Computed values

* amorphous indium zinc oxide with an atomic In:Zn ratio of 1:2, Zn atom (bonded to 4 O; to 5 O without the defect; 3.87 Å from the defect) at an O vacancy holding one H (charge -1; as H on metal; the missing O was bonded to 4 Zn; nearest metals Zn at 1.7 Å, Zn at 1.8 Å, Zn at 2.3 Å, Zn at 3.2 Å and Zn at 3.4 Å): r2SCAN (remark: not checked against measurements; a learned potential made the glass; it may ionize in a larger cell; metals trap two of the electrons, and in HSE06 such forms are almost never as stable as charge +1; includes a lasting rearrangement of the glass; without the cell's charged background, about 0.2 eV higher per unit of positive charge; with the core hole its sign may differ) ΔEB(Zn 1s, initial state) with respect to the pristine-film Zn average 0.22 eV, change in the atom's initial-state Zn 1s binding energy on introducing the defect 0.14 eV
* amorphous Ga-Zn oxide (Ga:Zn = 1:2), Zn atom (bonded to 4 O; 3.62 Å from the defect) at interstitial H (charge -1; as a hydroxyl; nearest metals Ga at 2.4 Å, Zn at 2.4 Å, Zn at 2.5 Å, Zn at 2.6 Å and Zn at 2.7 Å): r2SCAN (remark: not checked against measurements; a learned potential made the glass; metals trap two of the electrons, and in HSE06 such forms are almost never as stable as charge +1; without the cell's charged background, about 0.2 eV higher per unit of positive charge; with the core hole its sign may differ) ΔEB(Zn 1s, initial state) with respect to the pristine-film Zn average -0.14 eV, change in the atom's initial-state Zn 1s binding energy on introducing the defect -0.04 eV